First-principles data

At the PBEsol (partly with r²SCAN force constants) + T-matrix and Boltzmann transport level, the Ga vacancy in monoclinic Ga₂O₃ (1 × 10²⁰ cm⁻³ defects of charge -3 on tetrahedral Ga sites, excluding scattering by free carriers, b < c < a setting) (remark: the same calculation in r2SCAN missed its lab check on dopants that give free carriers; the defect's scattering is probably a little low; the change in the bonds probably reaches beyond the atoms calculated; a lower structure may have been missed; this charge state may not be the stable one) shows a κph (∥ a, 300 K) of 9.75 W m-1 K-1, a κph (∥ b, T = 300 K) of 14.9 W m-1 K-1 and a lattice thermal conductivity perpendicular to the ab plane at room temperature of 12.3 W m-1 K-1.

At the PBEsol (partly with r²SCAN force constants) + T-matrix and Boltzmann transport level, Co on C's site in 4H-SiC (space group P63mc) (4H polytype, quasi-cubic (k) C site, charge -1, Co relaxed off the site, like an interstitial beside a vacancy, no free-carrier scattering, averaged over directions) (remark: the same calculation in r2SCAN missed its lab check on dopants that give free carriers; the defect's scattering is probably a little low; rough, as it's largely extrapolated to long waves; from a small supercell, whose images affect the defect strongly) shows a lattice part of the thermal conductivity at room temperature with 1 × 10²¹ defects per cm³ of 47.6 W m-1 K-1.

According to HSE06 (partly with r²SCAN force constants) + T-matrix and Boltzmann transport, substitutional Sc in diamond (C) (defect charge +1, carrier-phonon scattering not included) (remark: the same calculation in r2SCAN missed its lab check on dopants that give free carriers; rough, as it's largely extrapolated to long waves; rough, as its electronic state depends on the k-points) has a lattice part of the thermal conductivity at room temperature with 1 × 10²¹ defects per cm³ of 164 W m-1 K-1.

At the PBEsol (partly with r²SCAN force constants) + T-matrix and Boltzmann transport level, C at an interstitial site in Si (q = +1, 1 unpaired spin, without phonon-carrier scattering) (remark: the same calculation in r2SCAN missed its lab check on dopants that give free carriers; leaves out scattering by the defect's spin or reorientation; rough, as it's largely extrapolated to long waves; from a small supercell, whose images affect the defect strongly) shows a lattice part of the thermal conductivity at room temperature with 1 × 10²¹ defects per cm³ of 21.8 W m-1 K-1.

At the r²SCAN + T-matrix and Boltzmann transport level, N on O's site in rutile GeO2 (space group P42/mnm) (neutral, 1 unpaired electron, 1e20 defects/cm³) (remark: this method missed its lab check; leaves out scattering by the defect's spin or reorientation) shows a κL (⊥ c, 300 K) of 43.6 W m-1 K-1 and a lattice thermal conductivity along the c axis at room temperature of 69.3 W m-1 K-1.

According to r²SCAN + T-matrix and Boltzmann transport, Si at an interstitial site in cubic BAs (space group F4̄3m) ([defect] = 1×10²⁰ cm⁻³, q = +2, ignoring scattering from mobile carriers) (remark: this method missed its lab check on dopants that give free carriers) has a lattice contribution to thermal conductivity at room temperature including boundary scattering with Lb = 20 nm of 15.5 W m-1 K-1, a lattice contribution to thermal conductivity at room temperature including boundary scattering with Lb = 100 nm of 34.7 W m-1 K-1 and a lattice contribution to thermal conductivity at room temperature including boundary scattering with Lb = 1000 nm of 67.2 W m-1 K-1.

At the HSE06 (partly with r²SCAN force constants) + T-matrix and Boltzmann transport level, Mo on Al's site in wurtzite AlN (space group P63mc) (charge +3, no free-carrier scattering, averaged over directions) (remark: the same calculation in r2SCAN missed its lab check on dopants that give free carriers; the defect's scattering is probably a little low; from a small supercell, whose images affect the defect strongly) shows a lattice thermal conductivity (LTC) with 1 × 10^17 defects/cm^3 at room temperature of 339 W m-1 K-1, a κph (T = 300 K, n_def = 1 × 10¹⁸ cm⁻³) of 328 W m-1 K-1, a phononic thermal conductivity at room temperature with 1 × 10¹⁹ defects per cubic centimetre of 261 W m-1 K-1, a κph (T = 300 K, N_def = 1 × 10²⁰ cm⁻³) of 120 W m-1 K-1 and a lattice part of the thermal conductivity at room temperature with 1 × 10²¹ defects per cm³ of 38.7 W m-1 K-1.

At the PBEsol (partly with r²SCAN force constants) + T-matrix and Boltzmann transport level, S on the P site in GaP ([defect] = 1×10²⁰ cm⁻³, q = +1, ignoring scattering from mobile carriers) (remark: the same calculation in r2SCAN missed its lab check on dopants that give free carriers) shows a lattice thermal conductivity κL at room temperature in the mass-only approximation for defect scattering of 96.9 W m-1 K-1.

According to PBEsol (partly with r²SCAN force constants) + T-matrix and Boltzmann transport, N on O's site in bixbyite In2O3 (space group Ia-3) (neutral, 1 unpaired electron, 1e20 defects/cm³) (remark: the same calculation in r2SCAN missed its lab check; leaves out scattering by the defect's spin or reorientation) has a lattice contribution to thermal conductivity at room temperature including boundary scattering with Lb = 20 nm of 3.49 W m-1 K-1, a lattice contribution to thermal conductivity at room temperature including boundary scattering with Lb = 100 nm of 5.72 W m-1 K-1 and a lattice contribution to thermal conductivity at room temperature including boundary scattering with Lb = 1000 nm of 9.47 W m-1 K-1.

At the HSE06 (partly with r²SCAN force constants) + T-matrix and Boltzmann transport level, Ge on the Ga site in GaAs (defect charge +1, carrier-phonon scattering not included) (remark: the same calculation in r2SCAN missed its lab check on dopants that give free carriers; the defect's scattering is probably a little low) shows a lattice thermal conductivity (LTC) with 1 × 10^17 defects/cm^3 at room temperature of 46.2 W m-1 K-1, a κph (T = 300 K, n_def = 1 × 10¹⁸ cm⁻³) of 46.2 W m-1 K-1, a phononic thermal conductivity at room temperature with 1 × 10¹⁹ defects per cubic centimetre of 45.9 W m-1 K-1, a κph (T = 300 K, N_def = 1 × 10²⁰ cm⁻³) of 43.5 W m-1 K-1 and a lattice part of the thermal conductivity at room temperature with 1 × 10²¹ defects per cm³ of 33.2 W m-1 K-1.

At the HSE06 (partly with r²SCAN force constants) + T-matrix and Boltzmann transport level, Ge on the Sb site in AlSb ([defect] = 1×10²⁰ cm⁻³, q = -1, ignoring scattering from mobile carriers) (remark: the same calculation in r2SCAN missed its lab check on dopants that give free carriers) shows a lattice thermal conductivity κL at room temperature in the mass-only approximation for defect scattering of 45.4 W m-1 K-1.

According to r²SCAN + T-matrix and Boltzmann transport, Cd on Ga's site in wurtzite GaN (space group P63mc) (charge -1, no free-carrier scattering, 1e20 defects/cm³, averaged over directions) (remark: this method missed its lab check on dopants that give free carriers; the defect's scattering is probably a little low) has a phonon thermal conductivity at room temperature with defect-induced force-constant changes but no mass difference of 151 W m-1 K-1.

According to HSE06 (partly with r²SCAN force constants) + T-matrix and Boltzmann transport, As on the Al site in alpha-Al₂O₃ (defect charge +2, conc. 1E20 cm-3, w/o free-carrier scattering, directional avg.) (remark: the same calculation in r2SCAN missed its lab check on dopants that give free carriers; the defect's scattering is probably a little low) has a lattice contribution to thermal conductivity at room temperature including boundary scattering with Lb = 20 nm of 11.1 W m-1 K-1, a lattice contribution to thermal conductivity at room temperature including boundary scattering with Lb = 100 nm of 17.7 W m-1 K-1 and a lattice contribution to thermal conductivity at room temperature including boundary scattering with Lb = 1000 nm of 26.1 W m-1 K-1.

At the PBEsol (partly with r²SCAN force constants) + T-matrix and Boltzmann transport level, Mn on Si's site in zinc-blende GeSi (space group F-43m) (ordered model, neutral, 3 unpaired electrons, 1e20 defects/cm³) (remark: the same calculation in r2SCAN missed its lab check; leaves out scattering by the defect's spin or reorientation; rough, as its electronic state depends on the k-points; the real, disordered material conducts heat much less well) shows a lattice contribution to thermal conductivity at room temperature including boundary scattering with Lb = 20 nm of 6.37 W m-1 K-1, a lattice contribution to thermal conductivity at room temperature including boundary scattering with Lb = 100 nm of 11.3 W m-1 K-1 and a lattice contribution to thermal conductivity at room temperature including boundary scattering with Lb = 1000 nm of 16.1 W m-1 K-1.

According to r²SCAN + T-matrix and Boltzmann transport, Cr on Si's site in beta-Si3N4 (space group P63/m) (neutral, 2 unpaired electrons, averaged over directions) (remark: this method missed its lab check; leaves out scattering by the defect's spin or reorientation; this method makes the pure crystal's conductivity far too high) has a lattice thermal conductivity (LTC) with 1 × 10^17 defects/cm^3 at room temperature of 205 W m-1 K-1, a κph (T = 300 K, n_def = 1 × 10¹⁸ cm⁻³) of 201 W m-1 K-1, a phononic thermal conductivity at room temperature with 1 × 10¹⁹ defects per cubic centimetre of 178 W m-1 K-1, a κph (T = 300 K, N_def = 1 × 10²⁰ cm⁻³) of 106 W m-1 K-1 and a lattice part of the thermal conductivity at room temperature with 1 × 10²¹ defects per cm³ of 44.2 W m-1 K-1.

At the HSE06 (partly with r²SCAN force constants) + T-matrix and Boltzmann transport level, N on the O site in tetragonal rutile SnO₂ ([defect] = 1×10²⁰ cm⁻³, q = -1, ignoring scattering from mobile carriers) (remark: the same calculation in r2SCAN missed its lab check on dopants that give free carriers; the defect's scattering is probably a little low) shows a κL (⊥ c, 300 K) of 38.8 W m-1 K-1 and a lattice thermal conductivity along the c axis at room temperature of 57.9 W m-1 K-1.

According to r²SCAN + T-matrix and Boltzmann transport, Sn on In's site in ZnInGaO4 (space group R3m) (ordered model, charge +1, no free-carrier scattering, averaged over directions) (remark: this method missed its lab check on dopants that give free carriers; the defect's scattering is probably a little low; the real, disordered material conducts heat much less well) has a lattice thermal conductivity (LTC) with 1 × 10^17 defects/cm^3 at room temperature of 24.8 W m-1 K-1, a κph (T = 300 K, n_def = 1 × 10¹⁸ cm⁻³) of 24.8 W m-1 K-1, a phononic thermal conductivity at room temperature with 1 × 10¹⁹ defects per cubic centimetre of 24.7 W m-1 K-1, a κph (T = 300 K, N_def = 1 × 10²⁰ cm⁻³) of 24.1 W m-1 K-1 and a lattice part of the thermal conductivity at room temperature with 1 × 10²¹ defects per cm³ of 20.7 W m-1 K-1.

At the PBEsol (partly with r²SCAN force constants) + T-matrix and Boltzmann transport level, Br on the O site in MgO (defect charge +1, carrier-phonon scattering not included) (remark: the same calculation in r2SCAN missed its lab check on dopants that give free carriers; the defect's scattering is probably a little low) shows a lattice thermal conductivity (LTC) with 1 × 10^17 defects/cm^3 at room temperature of 54.2 W m-1 K-1, a κph (T = 300 K, n_def = 1 × 10¹⁸ cm⁻³) of 53.9 W m-1 K-1, a phononic thermal conductivity at room temperature with 1 × 10¹⁹ defects per cubic centimetre of 51.0 W m-1 K-1, a κph (T = 300 K, N_def = 1 × 10²⁰ cm⁻³) of 37.6 W m-1 K-1 and a lattice part of the thermal conductivity at room temperature with 1 × 10²¹ defects per cm³ of 17.7 W m-1 K-1.

According to r²SCAN + T-matrix and Boltzmann transport, Sn on Ge's site in diamond-cubic Ge (space group Fd-3m) (neutral) (remark: this method missed its lab check) has a lattice thermal conductivity (LTC) with 1 × 10^17 defects/cm^3 at room temperature of 60.4 W m-1 K-1, a κph (T = 300 K, n_def = 1 × 10¹⁸ cm⁻³) of 60.2 W m-1 K-1, a phononic thermal conductivity at room temperature with 1 × 10¹⁹ defects per cubic centimetre of 58.3 W m-1 K-1, a κph (T = 300 K, N_def = 1 × 10²⁰ cm⁻³) of 48.8 W m-1 K-1 and a lattice part of the thermal conductivity at room temperature with 1 × 10²¹ defects per cm³ of 29.7 W m-1 K-1.

According to PBEsol (partly with r²SCAN force constants) + T-matrix and Boltzmann transport, F on As's site in zinc-blende AlAs (space group F-43m) (charge +2, F relaxed off the site, no free-carrier scattering, 1e20 defects/cm³) (remark: the same calculation in r2SCAN missed its lab check on dopants that give free carriers) has a lattice thermal conductivity κL at room temperature in the mass-only approximation for defect scattering of 48.7 W m-1 K-1.

At the r²SCAN + T-matrix and Boltzmann transport level, As on Zn's site in wurtzite ZnO (space group P63mc) (charge +1, no free-carrier scattering, 1e20 defects/cm³, averaged over directions) (remark: this method missed its lab check on dopants that give free carriers) shows a lattice thermal conductivity κL at room temperature in the mass-only approximation for defect scattering of 47.7 W m-1 K-1.

At the PBEsol (partly with r²SCAN force constants) + T-matrix and Boltzmann transport level, W on In's site in zinc-blende InP (space group F-43m) (charge +1, 2 unpaired electrons, no free-carrier scattering) (remark: the same calculation in r2SCAN missed its lab check on dopants that give free carriers; the defect's scattering is probably a little low; leaves out scattering by the defect's spin or reorientation) shows a lattice thermal conductivity (LTC) with 1 × 10^17 defects/cm^3 at room temperature of 51.1 W m-1 K-1, a κph (T = 300 K, n_def = 1 × 10¹⁸ cm⁻³) of 50.3 W m-1 K-1, a phononic thermal conductivity at room temperature with 1 × 10¹⁹ defects per cubic centimetre of 44.7 W m-1 K-1, a κph (T = 300 K, N_def = 1 × 10²⁰ cm⁻³) of 26.5 W m-1 K-1 and a lattice part of the thermal conductivity at room temperature with 1 × 10²¹ defects per cm³ of 11.7 W m-1 K-1.

At the PBEsol (partly with r²SCAN force constants) + T-matrix and Boltzmann transport level, H at an interstitial site in InN ([defect] = 1×10²⁰ cm⁻³, q = +1, ignoring scattering from mobile carriers) (remark: the same calculation in r2SCAN missed its lab check on dopants that give free carriers; the defect's scattering is probably a little low; from a small supercell, whose images affect the defect strongly; the host's gap nearly or wholly closes in this functional; rough, as an atom is too loosely held to be harmonic) shows a κL (⊥ c, 300 K) of 57.3 W m-1 K-1 and a lattice thermal conductivity along the c axis at room temperature of 65.3 W m-1 K-1.